First-principles data

compound  space group  case  method  remark  result
Pd3In2As  Cmc21  -  DFT (PBEsol)  -  mean density of states in a window of roughly ±0.4 eV centred on EF 0.435 states/eV per atom
VPd2Zn (110) surface  P4/mmm  3.9 Å film  HSE06 hybrid DFT  doubtful: it includes the strain energy of another functional's geometry  surface energy per unit area 1.77 J m⁻²